At the HISS level, the C interstitial near the SiO<sub>2</sub>/4H-SiC(1-100) interface (d = 0.6 Å into a-SiO<sub>2</sub> (interface 2), coordination 1 O + 1 Si for charge +2 and 3 Si for charge -2) (remark: one site in one model; includes a wider rearrangement of the stack; the same calculation in HSE06 missed its lab check) shows an effective correlation energy U for defect charge q = 0 of 2.23 eV.

According to RPBE//rev-vdW-DF2, the reaction Rh(CH2CHCH2)(CO)2* → Rh(CH2CHCH2)(CO)* + CO* on Si-terminated MnP-type RhSi(011) (axes b < a < c) precovered with 3.8 CH2CHCH2 per nm² (1.58 nm² cell) (remark: the layer has a lower arrangement that the search missed; the layer rearranges into a higher form than its reference, and a lower one may exist; any barrier to entering the layer is left out) has a saddle-point energy with respect to the gaseous reactant of 1.36 eV.

At the rev-vdW-DF2 level, the band of the symmetric C-H stretch of CH3 bonded to N (2 modes per cell) at the reacting site before the step O-Hf(C5H5)(NMe2)(OH)* + H2O → O-Hf(C5H5)(OH)2* + HNMe2 (earlier: HfCp(NMe2)3 binds at O-H and loses NMe2 as HNMe2, then H2O replaces the grafted group's NMe2 with OH, releasing HNMe2) on SiO<sub>2</sub>(101) (α-cristobalite, 4.9 single silanols/nm²) (cell area 1.6 nm²) (remark: such values missed their lab check in r2SCAN+rVV10) shows an intensity-weighted band centre (harmonic) of 2866 1/cm.

At the DFT-HSE06 level, the V_O + 2H defect close to the β-Ga<sub>2</sub>O<sub>3</sub>(-201)/amorphous Al<sub>2</sub>O<sub>3</sub> interface (site 3.3 Å deep in the β-Ga<sub>2</sub>O<sub>3</sub> layer from interface 1) (remark: one site in one model) shows a total spin magnetization in charge state 0 of 0.00 μB.

At the HISS level, a Si vacancy near the interface of Si3N4 on Si(001) (9.3 Å into the Si from interface 1, at a site bonded to 4 Si) (remark: one site in one model; a nearby site is lower; a lower state of another sort isn't counted; the defect moves or rebonds away from this site; the same calculation in HSE06 missed its lab check) shows an effective correlation energy U for defect charge q = 0 of 0.14 eV.

According to scalar-relativistic r2SCAN, an isolated neutral Re–Tl atom pair (for the lowest-energy unrestricted determinant found) has a N<sub>α</sub> − N<sub>β</sub> at R = 2.4 Å of 4.

At the DFT-r2SCAN level, substitutional silver on the silicon site in tetragonal ZrSiO<sub>4</sub> (I4<sub>1</sub>/amd) (remark: this charge state isn't settled) shows a d<sub>min</sub>(Ag–O), q = +3 of 1.88 Å, a silver displacement from the lattice site in the +3 charge state of 1.22 Å, a d<sub>min</sub>(Ag–O), q = +2 of 1.88 Å, a silver displacement from the lattice site in the +2 charge state of 1.10 Å, a d<sub>min</sub>(Ag–O), q = 0 of 1.88 Å and a silver displacement from the lattice site in the 0 charge state of 0.52 Å.

At the DFT-r2SCAN level, Zn diffusion along the Σ13 (320)[001] symmetric tilt grain boundary in fcc Cu (remark: this method missed its lab check) shows an activation energy for migration of the Zn–vacancy pair on Cu sites along [001] of 0.60 eV, an activation energy for migration of the Zn–vacancy pair on Cu sites along [2-30] of 1.21 eV and an E<sub>m</sub>(Zn_i) along [001], interstitial or interstitialcy of 0.94 eV.

According to scalar-relativistic PBE0, an isolated neutral Ta–Pb atom pair (zero of energy at infinitely separated atoms, lowest electronic state obtained) (remark: not checked against measurements) has a pair interaction energy at an interatomic distance of 0.45 Å of 7876.2 eV, a pair interaction energy at an interatomic distance of 0.5 Å of 5490.0 eV, a pair interaction energy at an interatomic distance of 0.6 Å of 2821.5 eV, a pair interaction energy at an interatomic distance of 0.7 Å of 1567.5 eV, a pair interaction energy at an interatomic distance of 0.8 Å of 911.0 eV and a pair interaction energy at an interatomic distance of 0.9 Å of 549.3 eV.

According to harmonic transition-state theory on rev-vdW-DF2, the reaction HCHO* → CH2* + O* on Ir(111) precovered with 1.9 (EtCp) per nm² (1.61 nm² cell) (remark: this method missed its lab check on clean surfaces' barriers) has a log10 k<sub>fwd</sub> (s⁻¹) at 200 °C of 3.4, a log10 k<sub>fwd</sub> (s⁻¹) at 300 °C of 5.2 and a log10 k<sub>fwd</sub> (s⁻¹) at 400 °C of 6.4.

According to r2SCAN+rVV10, polar orthorhombic (Pca21) ZrO2 with Tb on 18.8% of the cation sites and compensating vacancies on 4.69% of the O sites (stress-free, one quasi-random Zr26Tb6O61 cell) (remark: the polar phase is strongly distorted; a more distorted form of the stress-free polar phase is lower) has an average AIM (Bader) charge of Tb of 2.19 e, an average AIM (Bader) charge of Zr of 2.68 e and an average AIM (Bader) charge of O of -1.36 e.

According to ωB97M-V//r2SCAN+rVV10, the reaction Sn* + 4 F* + 3 Hacnac(g) → Sn vacancy + SnF(acnac)3(g) + 3 HF(g) (acnac = 4-iminopent-2-en-2-olate) at a top Sn atom (originally bonded to 6 F) on (001) surface of SnF<sub>4</sub> (1.65 nm² surface cell) (remark: r2SCAN+rVV10 missed its lab check on which materials etch) has an overall reaction energy per removed atom of 3.97 eV.

According to r2SCAN+rVV10, the reaction F* + SiF3* → SiF4 (ligand's removal by a reducing agent's fragment; following SiF4 → SiF3* + F*; the grafted Si is bonded to three W of the surface) on W(110) clean surface (1.13 nm² surface cell) (remark: not checked against measurements; the saddle covers only part of the step) has an activation energy E<sub>a</sub> of 0.67 eV and an activation energy of the reverse reaction starting from an intermediate of 0.50 eV.

According to DFT-r2SCAN, an O atom (bonded to 2 Ga and 1 Zn; 2.79 Å from the defect) at an O vacancy holding one H (charge +1; as H on metal; the missing O was bonded to 2 Ga and 1 Zn; nearest metals Ga at 1.8 Å, Ga at 2.7 Å, Zn at 3.0 Å, Zn at 3.5 Å and Ga at 3.6 Å) in amorphous Ga-Zn-O with Ga:Zn = 1:1 (remark: not checked against measurements; a learned potential made the glass; without the cell's charged background, about 0.2 eV higher per unit of positive charge; with the core hole its sign may differ) has an O 1s XPS binding energy shift (initial-state approximation) referenced to the mean of all O sites in the defect-free film of 0.45 eV and a change in the atom's initial-state O 1s binding energy on introducing the defect of 0.36 eV.

According to r2SCAN on HSE06 geometries, substitutional copper on the zinc site neighboring substitutional sodium on the zinc site in ZnO (charge -1, spin 1/2, about Cs symmetry, nucleus: Zn with 4 O at 1.92 to 1.98 Å, 3.2 Å from the atom with the most spin, mean of 2 alike) (remark: the isotropic part lacks core polarization) has a ⁶⁷Zn isotropic hyperfine interaction A<sub>iso</sub> of -4.09 MHz and a ⁶⁷Zn anisotropic hyperfine constant b (A∥ = a + 2b) of -0.56 MHz.

At the DFT-HSE06 level, substitutional tungsten on the indium site neighboring a zinc antisite on the gallium site in monoclinic InGaZnO<sub>4</sub> (P2/m) (Ga and Zn ordered in rows, charge 0, spin 1, on the In site with 6 O at a mean 2.19 Å, about Cs symmetry, nucleus: In with 6 O at 2.14 to 2.21 Å, 3.32 Å from the atom with the most spin, mean of 2 alike) (remark: sensitive to the k-mesh; the isotropic part lacks core polarization) shows an A(¹¹⁵In) principal value (smallest in magnitude) of 269 MHz, an intermediate-magnitude principal value of the ¹¹⁵In hyperfine tensor of 270 MHz and an A(¹¹⁵In) principal value (largest in magnitude) of 278 MHz.

According to DFT-HSE06, V_O with added H near the a-HfO<sub>2</sub>/a-Al<sub>2</sub>O<sub>3</sub> interface (within non-crystalline Al<sub>2</sub>O<sub>3</sub>, 0.1 Å from interface no. 1) (remark: one site in one model; the defect moves or rebonds away from this site; a lower structure may be missing; the passivant doesn't stay bonded at the defect; a nearby site is lower; a lower state of another sort isn't counted; includes a wider rearrangement of the stack; not checked against measurements) has a binding energy E<sub>b</sub> referenced to an isolated H atom, positive for a bound state, with the defect charge unchanged at +2 of -0.19 eV.

According to HISS, an O vacancy with added H near the interface of amorphous Al2O3 on bixbyite In2O3(001) (0.0 Å into the amorphous Al2O3 from interface 2) (remark: one site in one model; the defect moves or rebonds away from this site; the passivant doesn't stay bonded at the defect; its depth differs with its charge; not checked against measurements) has a H binding energy E<sub>b</sub> (free-atom reference, positive if bound, E<sub>F</sub> at the bixbyite In<sub>2</sub>O<sub>3</sub> CBM) of 3.02 eV.

According to RPBE on r2SCAN geometries, one impact of a neutral 25 eV H atom on restructured a-Si<sub>3</sub>N<sub>4</sub> with NH<sub>2</sub> and NH (perpendicular impact, aimed 1.12 Å laterally from a N atom 4.2 Å beneath the top and 0.41 Å from a Si atom 5.2 Å beneath the top, 0 K slab, at the instant of greatest force on the projectile) (remark: not checked against measurements; one trajectory, not a mean; a learned potential made the glass) has a potential energy relative to the slab at rest and the projectile at infinity of 18.35 eV.

At the r2SCAN+rVV10//rev-vdW-DF2 level, adsorbed WOF<sub>4</sub> on tetragonal WSi<sub>2</sub>(112) (Si termination, 14.5 F/nm² preadsorbed) (surface cell area 1.24 nm²) (remark: the same calculation in rev-vdW-DF2 missed its lab check on clean surfaces; the surface itself rearranges; the layer has a lower arrangement that the search missed; may include a further rebuilding of the surface; it binds differently on the clean surface) shows a change in adsorption energy relative to the clean surface (positive = weaker binding) of -0.11 eV.

At the ωB97M-V/SMD//B3LYP-D4 level, the H3PO4-assisted SiF3-NHSi(OH)3 + H2O reaction (aqueous Si–N cleavage, silicon nitride cluster model) (3 additional explicit water molecules, 1 M etchant, associative pathway, not the lowest path found) (remark: this method missed its lab check; ωB97M-V's Si-N barriers are far below those from measured etch rates) shows an overall free-energy barrier ΔG‡ (25 °C, largest climb from the reactants or any earlier minimum) of 63.6 kJ/mol.

At the r2SCAN-D4//ωB97X-D3(BJ) level, the LaCl<sub>2</sub>(thf)⁺ + Cl dissociative-ionization channel of gas-phase LaCl<sub>3</sub>(thf) (one electron in, 2 electrons out) (thf: tetrahydrofuran) (remark: not checked against measurements) shows a thermochemical onset at 0 K of 10.45 eV.

At the RPBE//PBE0-D3(BJ) level, the gas-phase reaction Zn(C2H5)2 → Zn(C2H5) + C2H5 (remark: not checked against measurements) shows an enthalpy of reaction at 298 K of 232.6 kJ/mol.

According to DFT-PBEsol, Sn-alloyed RP Sr<sub>4</sub>Ti<sub>3</sub>O<sub>10</sub> (2 Ti → Sn per 2 f.u.) (lowest in energy of the arrangements tried, relaxed to σ<sub>ij</sub> = 0, P21/c space group) (remark: not checked against measurements; the Ruddlesden-Popper cell can't hold tilts that may lower it; functionals give different space groups) has a lowest non-acoustic phonon frequency at the gamma point (34-atom cell, LO-TO splitting omitted) of 44 1/cm and a highest long-wavelength optical phonon frequency (34-atom cell, no longitudinal-transverse splitting) of 782 1/cm.